[RPBE//PBE0-D3(BJ)] gas-phase reaction Al(EtCp)Cl2 → Al(cyclo[C(CH2)CHCHCHCH])Cl2 + CH3 (remark: not checked against measurements): molar enthalpy of reaction at 298 K = 271.3 kJ/mol
[HSE06-D3(BJ)//r2SCAN+rVV10] Cu2O(100) with 5.6 bridging OH/nm² (model of native copper oxide), tricarbonyl(trimethylenemethane)ruthenium adsorbed on a full inhibitor layer of (dimethylamino)trimethylsilane (bound by SiMe3(NMe2) + H* → SiC3H9* + C2H7N; 2.8 per nm²), less one molecule per cell,, 1.43 nm² cell (remark: not checked against measurements): molecular E_ads, negative for exothermic adsorption = -0.82 eV
[PBE0-D3(BJ)] gaseous CrBr4: Cr-L bond length (L bound through Br) = 2.248 Å, central Cr atomic charge from intrinsic atomic orbitals = 1.07 e, Bader charge of the central Cr atom = 1.51 e
[rev-vdW-DF2//r2SCAN+rVV10] amorphous SiO2 with 4.1 F per nm², etch step (*O)SiF3 + ClF3(g) → *OClF2 + SiF4(g) (ClF3 breaking the last Si-O back bond; once the site has reacted with 1 HF), at the Si that starts bonded to F at 1.56, F at 1.57, F at 1.57 and O at 1.61 Å, whose 1.61 Å bond breaks, 1.45 nm² cell (remark: r2SCAN+rVV10 missed its lab check on barriers; a lower path may exist; one patch of a glass that a learned potential made; one site of one small amorphous model; the surface is metastable, as it has a lower form): activation barrier relative to the adsorbed reactants = 0.40 eV, relative TS energy (separated reactants = 0) = 0.22 eV, overall barrier height (greatest energy of any state above any preceding one, desorption steps included) = 0.40 eV
[rev-vdW-DF2//r2SCAN+rVV10] Cl-adsorbed Pt(111) (θ = 5.0 Cl/nm², initially adsorbate-free surface), 0.80 nm² cell (remark: r2SCAN+rVV10 missed its lab check on level shifts; r2SCAN+rVV10's magnetism here may be an artefact): work function = 5.64 eV, ΔWF vs. unmodified surface = -0.28 eV
[RPBE] Au3Zr in Pmmn, #59, with the a axis shorter than b (remark: not checked against measurements): ballistic conductance per unit area across the (001) plane = 0.395 ×10¹⁵ S/m², ballistic conductance per unit area across the (100) plane = 0.466 ×10¹⁵ S/m², ballistic conductance per unit area across the (010) plane = 0.695 ×10¹⁵ S/m², ballistic conductance per unit area across the (110) plane = 0.538 ×10¹⁵ S/m², ballistic conductance per unit area across the (101) plane = 0.458 ×10¹⁵ S/m², ballistic conductance per unit area across the (011) plane = 0.546 ×10¹⁵ S/m²
[r2SCAN+rVV10//rev-vdW-DF2] SiI3CH2CHCH2 on a NiSi(010) surface terminated by both Ni and Si atoms (indexed with b < a < c) (remark: the same calculation in rev-vdW-DF2 missed its lab check): ΔE_ads (negative for stable adsorption) = -2.73 eV, formation energy (gas-phase reference states: CH4, SiH4, HI, H2) = -1.65 eV
[PBE0-D3(BJ) on r2SCAN+rVV10 geometries] non-crystalline SiC hydrogenated to 42 at.% H (cell formula Si40C44H60), reaction Si-C + H2O → Si-OH + H-C of one molecule with one Si-C bond, at one 1.92 Å bond picked for a low transition state, with the attacked Si bonded to 1 H and 3 C, and the leaving C to 4 Si at angles of 82°, 110° and 130° to the bond (remark: barely checked against measurements; the glass is a bond-switching model; probably about 0.2 eV too low, to judge by coupled cluster on molecules): E_TS (vs. free gas + empty glass) = 1.00 eV, E_a (from the molecule's lowest state next to the bond) = 0.97 eV
[PBE0-D3(BJ) on r2SCAN+rVV10 geometries] organosilicate glass (SiCOH) with two methyl groups to three Si (modelled as Si27C18O45H54), reaction Si-O + H2O → Si-OH + H-O of one molecule with one Si-O bond, at the bond with the lowest transition state found (remark: barely checked against measurements; the glass is a bond-switching model; probably about 0.2 eV too low, to judge by coupled cluster on molecules): E_a (from the molecule's lowest state next to the bond) = 1.35 eV
[LAK ΔSCF on r2SCAN geometries] amorphous InGaZnO_x (In/Ga/Zn molar ratio 4/2/3), O atom (neighbours Ga at 1.82 Å (which has 4 O), Ga at 1.96 Å (5 O), In at 2.09 Å (5 O)), defect-free, quenched sample 5 (remark: not checked against measurements; a learned potential made the glass): O 1s binding energy relative to the average for oxygen in the defect-free film = 0.23 eV
[r2SCAN meta-GGA] a-InGaZnO4 model prepared by cooling at 270 K/ps, O atom (bonded to 3 In and 1 Ga at 1.87 to 2.32 Å), defect-free, quenched sample 8 (remark: such values missed their lab check; a learned potential made the glass): ¹⁷O C_Q = -2.72 MHz, asymmetry parameter η of the electric field gradient tensor = 0.28
[HSE06 + one-dimensional multiphonon theory] zinc-blende GeSi in F-43m, #216, Mn substituting for Si, an ordered alloy, net spin 4 μB at charge -1 and 5 μB at charge -2 (remark: the carrier changes its orbital on the way; other routes probably dominate; such values missed their lab check badly, and real capture can be far faster): electron-capture cross section of the -1 charge state at room temperature, direct multiphonon process = 2.7e-21 cm², electron-capture cross section of the -1 charge state at 150 K, direct multiphonon process = 1e-23 cm², electron-capture cross section of the -1 charge state at 450 K, direct multiphonon process = 4e-20 cm², electron capture coefficient C_n at room temperature by direct multiphonon capture, initial charge state -1 = 5.4e-14 cm³/s, apparent activation energy for thermally activated electron capture, from σ_n(T) near 300 K, capture at charge -1 = 0.19 eV
[HSE06 hybrid DFT] Ge (germanium), substitutional O, net spin 1 μB at charge -1 and 0 μB at charge -2 (remark: it has rearranged away from the named sites): ΔQ in the one-dimensional configuration coordinate diagram (-1/-2) = 2.75 amu^½ Å, maximum ionic displacement between the -1 and -2 charge states = 0.14 Å
[ωB97M-V/C-PCM//B3LYP-D4] aqueous Ga(OH)2(H2O)-SbH2 + H3PO4 reaction (Ga–Sb cleavage, GaSb cluster model), 3 further explicit waters, etchant at 1 mol/L, a path on which the metal first binds the new group (remark: this method missed its lab check; the metal has fewer neighbors than in many solids, so may react far more easily than its film; the metal may hold too few waters; ωB97M-V's barriers on metals are below measured ones): overall free-energy barrier ΔG‡ (25 °C, largest climb from the reactants or any earlier minimum) = 100.0 kJ/mol, log10 of the pseudo-first-order Eyring rate constant per bond in s⁻¹ at 25 °C and 1 mol/L etchant = -4.7
[PBE0-D3(BJ)/SMD//B3LYP-D4] aqueous cleavage of the Si-C bond of Si(OH)3-CH2NH2 (a cluster model of a low-k film, as made or after a plasma) by HF2⁻, 3 further explicit waters, etchant at 1 mol/L, associative path (remark: this method missed its lab check; the change with temperature is unreliable; B3LYP-D4 and ωB97M-V disagree, so the saddle may be misplaced): log10 of the pseudo-first-order Eyring rate constant per bond in s⁻¹ at 80 °C and 1 mol/L etchant = -4.0
[r2SCAN on r2SCAN+rVV10 geometries] Ru(0001), with a quarter layer of O in hcp hollows (2×2), Si atom (bonded to 4 O) of intact adsorbed Si(OEt)4, coverage 0.99 per nm²: Si Bader charge (ground state) = 3.19 e
[r2SCAN+rVV10] borophosphosilicate glass with three B and two P to 14 Si (modelled as Si28B6P4O75), one Xe atom, at one cell's lowest site, centred 2.95 Å from the nearest atom of the undisturbed glass, closest contact Xe to O 3.18 Å, at rest (remark: the glass is a bond-switching model): maximum guest harmonic frequency in the frozen-host approximation = 80 cm^-1, 2nd highest harmonic frequency of the guest (host atoms fixed) = 50 cm^-1, 3rd highest harmonic frequency of the guest (host atoms fixed) = 30 cm^-1
[harmonic transition-state theory on r2SCAN+rVV10//rev-vdW-DF2] CH3CH2OH* + F* → CH3CH2O* + HF* on Mo(110) (remark: the same calculation in rev-vdW-DF2 missed its lab check on barriers): lg(k_rev/s⁻¹) at 300 °C, site-normalised, unit coverages = 9.2
[LAK on r2SCAN geometries] amorphous Ga-Zn-O with Ga:Zn = 1:2, O atom (bonded to 1 Ga and 2 Zn at 1.81 to 1.95 Å) (the higher in coupling of 2 such), defect-free, quenched sample 1 (remark: such values missed their lab check; a learned potential made the glass): ¹⁷O C_Q = 4.38 MHz
[r2SCAN+rVV10] samarium-doped ZrO2, antipolar orthorhombic phase (Pbca), 6.25% of cation sites doped, 1.56% of oxygen sites vacant as compensation, stress-free, one quasi-random Zr30Sm2O63 cell (remark: not checked against measurements): energy relative to the polar o-phase (Pca2_1) = -7.9 meV per formula unit
[HSE06 ΔSCF] bilayer of a-Al2O3 on top of a-SiO2, O atom (bonded to 1 Si at 1.60 Å and 1 Al at 1.73 Å with an angle of 109°; 4.7 Å from the defect's centre; 0.5 Å into the amorphous Al2O3 from the interface) at an O vacancy (charge 0; 1.7 Å into the amorphous SiO2 from the interface) in a stack (remark: atoms' shifts narrowly missed their lab check; one small model of the interface): oxygen 1s binding energy minus its average over the interior of the amorphous Al2O3 lacking the defect = -0.52 eV
[r2SCAN meta-GGA] amorphous In-Zn-O with In:Zn = 1:1, Zn atom (bonded to 5 O; 2.74 Å from the defect) at interstitial H (charge -1; as H on metal; nearest metals In at 1.8 Å, Zn at 2.3 Å, Zn at 2.6 Å, Zn at 2.7 Å and In at 3.2 Å) (remark: not checked against measurements; a learned potential made the glass; usually not the lowest form at this charge; without the cell's charged background, about 0.2 eV higher per unit of positive charge; with the core hole its sign may differ): ΔE_B(Zn 1s, initial state) with respect to the pristine-film Zn average = 0.07 eV, defect-induced initial-state shift in the Zn 1s binding energy of the same atom = -0.01 eV
[r2SCAN+rVV10] rearranged form of fluorinated monoclinic ZrO2(-111), with F, after replacing 2.3 O per nm² by 2 F each, reaction O(surface) + F2(g) → 2 F(surface) + 1/2 O2(g), 1.33 nm² cell (remark: not checked against measurements; a rebuilt layer, which a real surface needn't reach): mean ΔE_rxn from zero up to this coverage = -4.59 eV
[ωB97X-D3(BJ)] gaseous Ir(PF3)⁺, triplet, cation of: (trifluorophosphine)iridium: interatomic distance d(Ir-P) = 2.155 Å
[rev-vdW-DF2//r2SCAN+rVV10] Si(100)-(2×1), with one H on each dimer atom, reaction Mo(PhEt)2 → Mo(PhEt)* + PhEt (with further changes of bonds; Mo(PhEt)2 = bis(ethylbenzene)molybdenum), 1.18 nm² cell (remark: r2SCAN+rVV10 missed its lab check on barriers; a lower path may exist; an electron probably moves on adsorption; crowded by its periodic images; from a constrained structure, not a true saddle): activation energy from the adsorbed state = 2.12 eV
[RPBE//rev-vdW-DF2] the reaction Al(CH3)3F* + RhF5* → Al(CH3)2F* + Rh(CH3)F5* on Al/Rh-terminated RhAl(110) (remark: only an estimate, as no saddle converged; further bonds break past the saddle): E_TS − E_IS, with the reactants adsorbed separately as the initial state = 1.72 eV
[DD-PBE0 on HSE06 geometries] BN in F-43m, vacancy of B next to a vacancy of N, charge -1, spin 1/2, about Cs symmetry: total boron spin population = -0.01 electrons, total nitrogen spin population = 1.01 electrons
[ωB97X-D3(BJ)] gaseous Sb(CF3)Cl2⁺, doublet, cation of: dichloro(trifluoromethyl)antimony: Sb Hirshfeld charge = 0.68 e, Hirshfeld charge q(CF₃) = 0.32 e, q_Hirshfeld per Cl atom = 0.00 e, Hirshfeld spin density on Sb = 0.29, Hirshfeld spin population of the trifluoromethyl group = 0.57, Hirshfeld spin density on each chlorine atom = 0.07
[HSE06 ΔSCF on r2SCAN+rVV10 geometries] β-Si3N4(0001) (6.0 NH2/nm², 6.0 NH/nm²), Ir atom (in C10H14IrO4; bonded to 4 O, and to 2 N of the surface) of the adsorbed product of the step N-H* + Ir(acac)3 → N-Ir(acac)2* + Hacac, coverage 0.67 per nm² (remark: not checked against measurements; the product may have lower forms; less sure for a transition metal in a compound): core-level Ir 4f7/2 binding-energy shift (relative to Ir bonded to 6 O in gaseous Ir(acac)3) = -1.03 eV
[RPBE//rev-vdW-DF2] WCl6 in R-3 (remark: not checked against measurements; has imaginary modes): G_f at 200 °C vs. solid W and Cl2 gas at 1 bar (harmonic) = -0.461 eV atom⁻¹, G_f at 300 °C vs. solid W and Cl2 gas at 1 bar (harmonic) = -0.397 eV atom⁻¹, G_f at 400 °C vs. solid W and Cl2 gas at 1 bar (harmonic) = -0.334 eV atom⁻¹
[HSE06 ΔSCF on r2SCAN+rVV10 geometries] AlN(10-10), with one NH2 on each top Al and one H on each top N, C atom (in C6H18HfN3; bonded to 3 H and N; one of 6 alike) of the adsorbed product of the step N-H* + Hf(NMe2)4 → N-Hf(NMe2)3* + HNMe2, coverage 1.08 per nm² (remark: its lab check passed, but had no case like this; the product may have lower forms): C 1s binding energy (referenced to the vacuum level of the adsorbate-free surface, calibrated to one measured line) = 289.45 eV
[RPBE ΔSCF on r2SCAN+rVV10 geometries] pristine Co(0001), surface Co atom (bonded to 9 Co, and to F of the adsorbate; 0.2 Å above the adsorbate-free surface's top heavy atom; one of 6 alike) beside reacted MoF6 (split into F5Mo (on Co) and F (on Co)), coverage 1.19 per nm² (remark: its lab check passed, but had no case like this; its calibration, in a metal, may not carry over; other products may be lower; about the mean of a spin-split line): Co 2p3/2 core-level binding energy relative to E_F (calibrated against one experimental peak) = 778.06 eV